Calculated properties

1. a-InGaZnO4 with OH coverage of 6.9 nm⁻², F atom (in a molecule with no bond to the surface; bonded to Xe; accepting an H bond from O; one of 2 alike) of intact adsorbed XeF2, adsorbate coverage of 0.86 per nm²: r2SCAN ΔSCF on r2SCAN+rVV10 geometries (remark: not checked against measurements; one small patch, and a learned potential made the glass; the surface is metastable, as it has a lower form; at best metastable, as a reacted form is lower) initial-state part of the F 1s shift (relative to F bonded to Xe in gaseous XeF2) 0.53 eV
2. Si0.5Ge0.5(100) passivated with OH on the Si end and H on the Ge end of every dimer, switching sides from one dimer to the next in the row, F atom (in F2N; bonded to N; accepting an H bond from O; one of 2 alike) of reacted NF3 (split into F2N (on Ge) and F (on Si)), adsorbate coverage of 0.82 per nm²: r2SCAN ΔSCF on r2SCAN+rVV10 geometries (remark: not checked against measurements; one random arrangement of the alloy; other products may be lower) initial-state part of the F 1s shift (relative to F bonded to N in gaseous NF3) -1.62 eV
3. 4H-SiC(0001) with a monolayer of OH (one on each top Si site), F atom (in F5W; bonded to W; accepting an H bond from O; one of 4 alike) of the adsorbed product of the step O-H* + WF6 → O-WF5* + HF, adsorbate coverage of 1.02 per nm²: r2SCAN ΔSCF on r2SCAN+rVV10 geometries (remark: not checked against measurements; an idealized termination; the product may have lower forms) initial-state part of the F 1s shift (relative to F bonded to W in gaseous WF6) -1.12 eV
4. aminated monoclinic HfO2(001) (bridging NH2: 3.8 nm⁻², bridging OH: 3.8 nm⁻²), F atom (bonded to N of the surface) of reacted F2 (split into F (on N) and F (on Hf)), adsorbate coverage of 0.95 per nm²: r2SCAN ΔSCF on r2SCAN+rVV10 geometries (remark: not checked against measurements; the surface is metastable, as it has a lower form; other products may be lower) initial-state part of the F 1s shift (relative to F bonded to F in gaseous F2) -2.23 eV